Task: estimate the RPBE + defect scattering theory result for the point defect $\mathrm{Cu_{Sc}}$ in scandium trialuminide in Pm$\bar{3}$m (remark: not checked against measurements).
Answer: dilute-limit defect resistivity per at.% 18.6 μΩ cm per at.%

Q: What does r2SCAN+rVV10 give for Co (single atom) / free-standing pristine 1L InSe (remark: not checked against measurements)?
A: The energy barrier for passing through the monolayer from its lowest-energy site is 1.25 eV.